First-principles data

The (110) surface of Mg3La4Y (P4/mmm) (5.4 Å thick film) was studied in HSE, where its WF equals 3.20 eV.
Within HSE, the (010) surface of VWMo2Si8 (Cmm2) (11.7 Å film) is found to have a WF of 4.52 eV.
The (110) surface of CsCl-type TmCd (Pm-3m) (5.2 Å film) was studied in r²SCAN (remark: doubtful), where its WF equals 3.37 eV.
The (0001) surface of Sc2Ni6Si (P-3m1) (5.3 Å thick film) was studied in SG4, where its WF equals 4.59 eV.
The (110) surface of Au5Cu4Ge (P4/mmm) (8.8 Å film) was studied in HSE, where its WF equals 4.84 eV.
Within HSE06+D3(BJ), a freestanding sheet of Ga4S3Te3 (Cm) (1 layer thick) (remark: doubtful) is found to have a WF of 5.03 eV.
A slab model of the (001) surface of neodymium monotelluride (NdTe) (film thickness ~10 Å) was studied in GGA-PBEsol, where its WF equals 2.89 eV.
Within r²SCAN, the (010) surface of LaAsS (Pnma) (3.9 Å thick film) (remark: doubtful) is found to have a WF of 4.91 eV.
Within r2SCAN+rVV10, the (010) surface of La2Fe2Al2C (C2/m) (10.5 Å thick film) is found to have a WF of 3.65 eV.
The (110) surface of Pt4Ni (I4/m) (8.6 Å thick film) was studied in LDA, where its WF equals 5.68 eV.
The (010) surface of La8Al2Ge (C2/m) (7.8 Å thick film) was studied in r2SCAN+SOC, where its WF equals 3.12 eV.
The (110) surface of Au3Cu2 (I4/mmm) (8.0 Å film) was studied in WC, where its WF equals 4.85 eV.
The (010) surface of Ca6Pd5Ag (Cmmm) (14.9 Å film) was studied in LDA, where its WF equals 2.48 eV.
Within GGA-PBEsol, a slab model of the (100) surface of FeCo2Pt (film thickness ~7 Å) is found to have a WF of 4.85 eV.
Within HSE, a freestanding sheet of Sc4C2F3 is found to have a WF of 3.45 eV.
Within HSE, a slab model of the (001) surface of ZrAuAl2 (roughly 13 angstroms thick, using the ordered phase's crystallographic axes, outermost aluminum atoms replaced by gallium) is found to have a WF of 4.41 eV.